Simulation summary

Task: estimate the r2SCAN result for Al on Si's site next to a vacancy of N in β-Si3N4 (P63/m) (charge 0, on the N site with 3 Si at 1.73 Å) (remark: such values missed their lab check).
Answer: mean N 1s BE shift vs. defect-free bulk in the initial-state approximation (2 atoms 2.2 Å from the defect centre, lower-valued of 2 groups at this distance) -0.69 eV, initial-state N 1s core-level binding energy shift relative to the pristine crystal for an atom 2.2 Å from the defect center (higher value of 2 inequivalent site types at that distance) -0.52 eV, initial-state N 1s BE shift vs. pristine bulk (one atom, 2.7 Å from defect center) 0.40 eV, initial-state N 1s core-level shift (CLS) in binding energy vs. pristine bulk, mean over 2 atoms 3.0 Å from the defect centre 0.15 eV, initial-state N 1s core-level shift (CLS) in binding energy vs. pristine bulk, mean over 2 atoms 3.1 Å from the defect centre 0.24 eV and initial-state N 1s core-level shift (CLS) in binding energy vs. pristine bulk, mean over 2 atoms 3.4 Å from the defect centre 0.24 eV

Task: estimate the harmonic transition-state theory on RPBE//rev-vdW-DF2 result for CF2O* → CFO* + F* on Ru(0001).
Answer: base-10 logarithm of the forward reaction rate constant in s⁻¹ at 200 °C 11.5, base-10 logarithm of the forward reaction rate constant in s⁻¹ at 300 °C 11.7, base-10 logarithm of the forward reaction rate constant in s⁻¹ at 400 °C 11.8, log10 of the backward rate constant in site⁻¹ s⁻¹ at 300 °C and unit coverages 2.4 and base-10 logarithm of the reactive sticking coefficient at 300 °C -5.7

Q: What does r2SCAN give for Ce-substituted Pca2₁ ZrO2, 6.25% of cation sites (epitaxial constraint: polar phase (111), biaxial strain -2%, orientation of lowest energy for this phase, 1 SQS, Zr30Ce2O64) (remark: not checked against measurements)?
A: The energy referenced to the polar Pca21 film is -0.4 meV per formula unit.

Q: What does transition-state theory on rev-vdW-DF2//r2SCAN+rVV10 give for the reaction HfCp2Cl2 → Hf(C5H5)2Cl* + Cl* (HfCp2Cl2 = dichlorobis(cyclopentadienyl)hafnium) at a full inhibitor layer of (dimethylamino)trimethylsilane (bound by SiMe3(NMe2) → SiC5H14N* + ½ H2; 2.0 per nm²), less one molecule per cell, on clean W(110) (surface cell area 1.48 nm², p = 10 Pa) (remark: not checked against measurements; the product can fall back, so it assumes a further step that takes 1 s; with estimated vibrations)?
A: The log10(r_net / s⁻¹) per site at 150 °C, competing reactions neglected is 4.1, the log10(r_net / s⁻¹) per site at 250 °C, competing reactions neglected is 3.0 and the log10(r_net / s⁻¹) per site at 350 °C, competing reactions neglected is 0.2.

Task: estimate the r2SCAN-D4//ωB97X-D3(BJ) result for the gas-phase dissociative electron attachment e⁻ + SnH3(NMe2) → SnH3⁻ + NMe2 (remark: not checked against measurements).
Answer: Eth (thermochemical, 0 K) 0.41 eV

Task: estimate the r2SCAN result for a Zn atom (bonded to 5 O; to 4 O without the defect; 3.68 Å from the defect) at an O vacancy holding one H (charge -1; as H on metal; the missing O was bonded to 2 In and 1 Zn; nearest metals In at 1.6 Å, In at 2.1 Å, In at 2.2 Å, Zn at 2.6 Å and Zn at 3.1 Å) in amorphous multicomponent oxide with In, Ga and Zn cations in a mole ratio of 3:1:1 (remark: such values missed their lab check; a learned potential made the glass; it may ionize in a larger cell; metals trap two of the electrons, and in HSE06 such forms are almost never as stable as charge +1).
Answer: ⁶⁷Zn NQCC (C_Q) -15.4 MHz and asymmetry ηQ of the quadrupole coupling tensor 0.75

Task: estimate the rev-vdW-DF2 result for CH3C(O)CHCHCHCH* → CH2C(O)CHCHCHCH* + H* on Rh(111) (remark: not checked against measurements).
Answer: energy of reaction with all species adsorbed separately -0.27 eV

Task: estimate the PBE0-D3(BJ)//ωB97X-D3(BJ) result for neutral THF loss from gaseous ZrF4(thf) upon electron attachment to give ZrF4⁻ (thf: tetrahydrofuran) (remark: not checked against measurements).
Answer: Eth (thermochemical, 0 K) 0.36 eV

Q: What does HSE06-D3//r2SCAN+rVV10 give for benzene adsorbed on fluorinated monoclinic HfO2(-111), with 18.3 F per nm² (non-dissociative adsorption, θ = 0.76 nm⁻²) (remark: not checked against measurements; the surface is metastable, as it has a lower form)?
A: The adsorption energy (negative if bound) is -0.65 eV.

Task: estimate the HSE06 result for O-deficient site (V_O) with 2 H added, close to the a-HfO2/a-InGaZn4O7 interface (5.4 Å from interface 1 on the amorphous HfO2 side) (remark: one site in one model; the passivant doesn't stay bonded at the defect; the defect moves or rebonds away from this site).
Answer: total spin magnetic moment (q = +4) 0.00 Bohr magnetons

Task: estimate the r2SCAN result for Mo migration by the vacancy mechanism in NbN (P-6m2) (on Nb's site, paired with a vacancy of Nb) (remark: this method missed its lab check).
Answer: Q at fixed vacancy concentration 3.17 eV

Q: What does r2SCAN + T-matrix and Boltzmann transport give for Pb at a substitutional site in Ge-I (BTE-RTA at 300 K, neutral defect density of 1e20 cm^-3) (remark: this method missed its lab check)?
A: The phonon frequency f_50 at 50% of the accumulated κph is 1.1 THz and the phonon mean free path ℓ at which the normalised accumulated κ is 50% is 470 nm.

Q: What does r2SCAN on r2SCAN+rVV10 geometries give for one CH4 molecule in hydrogenated amorphous silicon, with 10% H (modelled as H12Si108) (at one cell's bottleneck, in a ring of 16 Si atoms, centred 1.46 Å from the nearest atom of the undisturbed glass, closest contact H to H 1.82 Å) (remark: not checked against measurements; a learned potential made the glass)?
A: The permeation energy barrier ΔE_perm (top of the easiest pathway through the glass, with the free gas as zero) is 2.43 eV and the diffusion activation energy ED (maximum along the most favourable pathway through the glass, measured from the most stable site) is 1.92 eV.

Q: What does r2SCAN+rVV10//rev-vdW-DF2 give for the breakup of surface-bound CH3F into surface-bound CH3 and F fragments on (021)-oriented, Si-terminated C49 TiSi2 (crystal axes chosen so that a < c < b) (remark: the same calculation in rev-vdW-DF2 missed its lab check)?
A: The ETS − EIS, with the adsorbed reactant as initial state is 0.80 eV and the TS energy vs. gas-phase reactant is 0.59 eV.

Task: estimate the r2SCAN+rVV10//rev-vdW-DF2 result for the reaction MoCl4* → MoCl3* + Cl* on Mo(110) precovered with 7.1 NH per nm² (1.12 nm² cell) (remark: the same calculation in rev-vdW-DF2 missed its lab check on clean surfaces' barriers; the layer rearranges into a higher form than its reference, and a lower one may exist; it may split as it lands; the layer has a lower arrangement that the search missed; the barrier may be far too high, as the path may not begin at the reactant's lowest pose; the search may have missed a lower arrangement of the layer).
Answer: ETS − EIS, with the adsorbed reactant as initial state 0.43 eV

Q: What does LAK on r2SCAN geometries give for an In atom (bonded to 5 O; 3.96 Å from the defect) at an O vacancy (charge +2; the missing O was bonded to 2 In and 1 Zn; nearest metals Zn at 2.0 Å, In at 2.5 Å, In at 2.6 Å, Zn at 2.8 Å and Zn at 3.0 Å) in amorphous InGaZnO4 generated with a cooling rate of 270 K/ps (remark: such values missed their lab check, which had only other elements; a learned potential made the glass; includes a lasting rearrangement of the glass)?
A: The nuclear quadrupole interaction constant C_Q(¹¹⁵In) is -285 MHz.